- CaSnO3 (R-3), (10-14) surface, ending in O over 2 O: DFT (r2SCAN) energy of occupied surface states above the valence band maximum 0.76 eV, half the trace of the surface stress tensor (tensile positive) 1.5 N/m
- spinel MgGa2O4, (110) slab, terminated by a half-occupied layer of Ga over O: DFT (r2SCAN) energy of occupied surface states above the valence band maximum 0.35 eV, empty surface state depth below E_C 0.50 eV, half the trace of the surface stress tensor (tensile positive) 0.2 N/m
- CdGeN2 (I-42d), (110) surface, ending in N over CdGe: DFT (r2SCAN) energy of occupied surface states above the valence band maximum 0.16 eV, half the trace of the surface stress tensor (tensile positive) 0.4 N/m
- BiF3 (P-3c1), (10-11) slab, terminated by F over a half-occupied layer of F, a half-occupied layer of F and Bi: DFT (r2SCAN) energy of occupied surface states above the valence band maximum 0.23 eV, empty surface state depth below E_C 0.20 eV, half the trace of the surface stress tensor (tensile positive) -0.2 N/m